Calculated properties

We ran hybrid DFT (HSE06) on Os at the Ge position (Os(Ge)) in tetragonal GeO2 (charge +1, spin 3/2, about D2h symmetry, nucleus: Os with 6 O at 1.93 to 1.94 Å, part of the defect and with the most spin) (remark: transition-metal guests' couplings missed their lab check; the ground state is unsure; the orbital term is left out, and may be large; the isotropic part lacks core polarization; in a test radical the isotropic part was over 25% off the all-electron value) and found that its ¹⁸⁹Os anisotropic hyperfine parameter b (A_∥ = a + 2b) is 3.01 MHz.
When Cu at the Ga position (Cu(Ga)) in GaP (charge -1, spin 1/2, about C1 symmetry, nucleus: Cu with 4 P at 2.29 to 2.30 Å, part of the defect and with the most spin) is calculated with r2SCAN on HSE06 geometries, the spin density integrated over the atom's Voronoi cell is 0.264 electrons.
We ran DFT (r2SCAN) on Mg on Si's site next to Mg on Si's site in 4H-SiC (P63mc) (on the hexagonal site of Si and the quasi-cubic site of Si, net spin 2 μB at charge 0 and 3 μB at charge -1, in a metastable form at charge -1) (remark: the spin is unsure; may be a broken-symmetry spin state; such barriers missed their lab check, and real ones can be far lower) and found that its Marcus barrier for hole capture in charge state -1 is 0.05 eV.
When gaseous BiI3 (name: bismuth triiodide) is calculated with binary-encounter-Bethe (BEB) theory on G0W0 levels//ωB97X-D3(BJ) (remark: not checked against measurements), the electron-impact TICS at 70 eV is 21.4 Å², the electron-impact TICS at 100 eV is 19.3 Å², the electron-impact TICS at 200 eV is 13.7 Å², the electron-impact TICS at 500 eV is 7.36 Å² and the electron-impact TICS at 1000 eV is 4.30 Å².
When the aqueous conversion of [GeCl2(H2O)] (trigonal pyramidal, singlet) to [GeCl2(H2O)2] (seesaw, singlet) (equation balanced using liquid H2O) is calculated with LC-ωPBE-D3(BJ)/SMD//B3LYP-D4 with no outer waters (remark: not checked against measurements), the ΔG⦵ at 25 °C is 17.4 kJ/mol.
We ran HSE06 on r2SCAN+rVV10 geometries on the polar Pca2₁ phase of Hf0.5Zr0.5O2 with 6.25 cat.% Sn (epitaxial constraint: polar phase (001), biaxial strain +2%, orientation of lowest energy for this phase, 1 SQS, Hf15Zr15Sn2O64) (remark: not checked against measurements) and found that its calculated band gap E_g (counting any defect levels) is 5.47 eV.
When XeF2 adsorption on GaN(0001) covered by OH on 0.75 and H2O on 0.25 of the top Ga atoms (non-dissociative adsorption, θ = 0.95 nm⁻²) is calculated with ωB97M-V//r2SCAN+rVV10 (remark: not checked against measurements; the slab has an unscreened polarization field; the surface is metastable, as it has a lower form; at best metastable, as a reacted form is lower in r2SCAN+rVV10), the adsorption energy, negative when adsorption is favourable is -0.43 eV.
We ran HSE06 ΔSCF on r2SCAN+rVV10 geometries on a C atom (bonded to 2 H, O and C) of intact adsorbed EtOH on hydroxylated anatase TiO2(001) surface (4.7 terminal OH/nm²) (coverage = 0.78/nm2) (remark: not checked against measurements; the real surface's full reconstruction is left out) and found that its ΔE_B(C 1s) relative to gas-phase ethanol (C bonded to 2 H, O and C) is 0.03 eV.
We ran DFT (r2SCAN) on a complex of Be at the In position and Sn at the In position (Be(In)–Sn(In)) in InP (charge 0, atom: Sn with 4 P at 2.53 to 2.55 Å, part of the defect) and found that its net Bader charge on Sn in the ground state is 1.00 e.
When Cl migration by the interstitial mechanism in Nb (Im-3m) (under 1 bar of Cl2, as if the solution stayed dilute and no compound formed) is calculated with RPBE + harmonic transition-state theory on rescaled r2SCAN geometries and vibrations (remark: not checked against measurements), the log₁₀ of the permeability Φ (atoms m⁻¹ s⁻¹) at 100 °C is -15.1, the log₁₀ of the permeability Φ (atoms m⁻¹ s⁻¹) at 400 °C is -0.6 and the log₁₀ of the permeability Φ (atoms m⁻¹ s⁻¹) at 800 °C is 6.2.
When Ir at the Si position (Ir(Si)) in Mo3Si (Pm-3n, No. 223) is calculated with PBEsol on r2SCAN geometries (remark: not checked against measurements), the Ir impurity formation energy, referenced to bulk Ir and bulk Si is 1.26 eV.
When Ge-doped In2O3 (Ia-3, 4.8×10²⁰ cm⁻³, 1.56% of In sites substituted) (charge-neutral periodic doping, site bonded to 6 oxygen atoms, cell fixed to the undoped r2SCAN lattice, dopant site symmetry -3, no spin-orbit interaction) is calculated with LAK on r2SCAN geometries (remark: not checked against measurements; another form is close in energy, and other methods may prefer it), the carrier group velocity at the Fermi surface divided by that of the pristine host band, corrected for the array's zone folding is 1, the fraction of spectral weight remaining in the unfolded band at the Fermi surface (FS) is 98 %, the Ge band character at E_F is 1.2 % and the replaced-atom character of the undoped band at the Fermi surface is 1.0 %.
We ran LAK on r2SCAN geometries on a Ga atom (neighbours O at 1.80, 1.80 and 1.83 Å; H at 1.69 Å; nearest metal Ga at 3.04 Å; 1.69 Å from the defect) at an O vacancy holding two H (charge +2; as one H on metal and a hydroxyl; the missing O was bonded to 2 Ga and 1 Zn; nearest metals Ga at 1.8 Å, Ga at 1.9 Å, Zn at 2.6 Å, Zn at 3.2 Å and Ga at 3.4 Å) in amorphous In-Ga-Zn oxide (In:Ga:Zn = 1:3:6) (remark: such values missed their lab check; a learned potential made the glass) and found that its ⁷¹Ga C_Q is 16.8 MHz and its quadrupolar asymmetry parameter η_Q is 0.32.
We ran LAK ΔSCF on r2SCAN geometries on a Ga atom (with a share of the trapped electrons; neighbours O at 1.84, 1.88 and 1.89 Å; nearest metal In at 2.63 Å; 4.05 Å from the defect) at interstitial H (charge -1; as a hydroxyl; nearest metals Zn at 2.3 Å, Zn at 2.4 Å, Ga at 2.5 Å, Ga at 2.6 Å and Zn at 2.7 Å) in amorphous mixed oxide of indium, gallium and zinc in the atomic proportions 2:3:1 (remark: not checked against measurements; a learned potential made the glass; metals trap two of the electrons, and in HSE06 such forms are almost never as stable as charge +1; without the cell's charged background, about 0.2 eV higher per unit of positive charge) and found that its Ga 2p XPS binding energy shift vs. the mean over Ga atoms in the defect-free film is -0.62 eV.
When a complex of Sc at the Zr position and a vacant O site (Sc(Zr)–Vac(O)) in monoclinic O2Zr (charge 0, spin 1/2, on the O site with 3 Zr at a mean 2.09 Å, about C1 symmetry, nucleus: O with 4 Zr at 2.11 to 2.28 Å, 4.97 Å from the atom with the most spin) is calculated with hybrid DFT (HSE06) (remark: the sign means little, as η is near 1), the ¹⁷O C_Q is -0.69 MHz and the electric field gradient asymmetry parameter is 0.93.
We ran RPBE on r2SCAN+rVV10 geometries on a (001)-oriented polar orthorhombic Hf0.5Zr0.5O2 film (space group Pca2_1) between two short-circuited RuAl(110) electrodes (8 cation planes thick, ordered alloy, CsCl-type RuAl strained to fit the film, abrupt single-domain model, polarization counted from cubic fluorite, with 1 O added for each outermost cation at its top interface, polarized toward the top interface) (remark: not checked against measurements; includes any change in the interface's reconstruction) and found that its relative formation energy ΔE_f (stoichiometric interface as zero, O2 reservoir at 0 K, uncorrected) is -3.06 eV per O added.
When SiH3Cl* → SiH2Cl* + H* on Ni/Si-terminated NiSi(111) with 1.7 preadsorbed CH2CHCH2 per nm² (1.16 nm² of surface per periodic cell) is calculated with optB88-vdW//rev-vdW-DF2 (remark: the same calculation in rev-vdW-DF2 missed its lab check on clean surfaces' barriers; the barrier may be too low, as DFT didn't follow the whole path), the reaction barrier measured from the adsorbed reactant is 0.01 eV, the reverse activation energy relative to the separately adsorbed products is 1.25 eV and the transition-state energy relative to the gas-phase reactant is -0.43 eV.
We ran r2SCAN ΔSCF on a Ti atom (bonded to 2 O at 1.97 to 2.16 Å, 2 N at 1.99 to 2.05 Å and 1 F at 2.22 Å; bonded to the added F; in the electrode's outer plane that the polarization points towards) at F on O's site (1.1 Å outside the electrode's outer plane that the polarization points towards) in a stack of TiN(111)/orthorhombic Hf0.5Zr0.5O2/TiN(111) stack (remark: atoms' shifts narrowly missed their lab check; one small model of the interface; includes a wider rearrangement of the stack; atoms move off their sites; the stack's own moments are left out) and found that its Ti 2p3/2 BE (vs. E_F, calibrated to one measured line) is 454.65 eV and its Ti 2p binding energy shift with respect to the average peak position within the electrode without the defect is -0.46 eV.
When the reaction Hf* + 4 F* + 2 iPrOH(g) → Hf vacancy + HfF2(OiPr)2(g) + 2 HF(g) at a top Hf atom (originally bonded to 6 F) on HfF4(100) (1.52 nm² cell) is calculated with RPBE//r2SCAN+rVV10 (remark: r2SCAN+rVV10 missed its lab check on which materials etch), the ΔE_rxn per atom removed (overall reaction) is 1.74 eV.
We ran HSE06 on r2SCAN geometries on an O atom (bonded to 4 In; 3.74 Å from the defect) at an O vacancy with one H 2.7 Å away (charge -1; as H on metal; the missing O was bonded to 4 In; the metals nearest to the vacant site are In at 1.9 Å, In at 2.3 Å, In at 2.6 Å, In at 2.7 Å and In at 2.8 Å) in amorphous mixed oxide of indium, gallium and zinc in the atomic proportions 3:1:1 (remark: such values missed their lab check; a learned potential made the glass; it may ionize in a larger cell; metals trap two of the electrons, and in HSE06 such forms are almost never as stable as charge +1) and found that its ¹⁷O QCC (C_Q) is -2.34 MHz.
When a complex of a Sn substitutional and a Cl interstitial (Sn(Si)–Cl(i)) in Si (total magnetic moment 0 μB for q = +1 and 1 μB for q = 0) is calculated with hybrid DFT (HSE06) (remark: the pair isn't bound at some charges; depends on the cell's size; from an extrapolated curve; such barriers missed their lab check, and real ones can be far lower), the height of the crossing point above the initial-state minimum in the configuration coordinate diagram, electron capture at q = +1 is 0.01 eV.
When an In atom (bonded to 5 O; 3.42 Å from the defect) at interstitial H (charge -1; as H on metal; nearest metals Ga at 1.5 Å, Ga at 2.3 Å, Ga at 2.9 Å, Ga at 3.3 Å and In at 3.4 Å) in amorphous oxide of In and Ga in the atomic ratio 1:5 is calculated with HSE06 on r2SCAN geometries (remark: such values missed their lab check, which had only other elements; a learned potential made the glass; usually not the lowest form at this charge), the ¹¹⁵In NQCC (C_Q) is 274 MHz.
When a 4-layer stack of H-MoTe2 in AbA BaB AcA CaC stacking (stacking written from the bottom layer up, anion sites capitalized) is calculated with rev-vdW-DF2 (remark: not checked against measurements; sensitive to the choice of valence shells), the per-interface interlayer cohesive energy is 23.64 meV/Å^2.
When the bond-breaking step SiH(CH3)3* → Si(CH3)3* + H* on oxygen-precovered ruthenium (0001), 9.8 O nm⁻² (1.02 nm² of surface per periodic cell) is calculated with rev-vdW-DF2 (remark: this method missed its lab check on clean surfaces' barriers; any barrier to entering the layer is left out), the transition-state energy relative to the gas-phase reactant is -1.09 eV.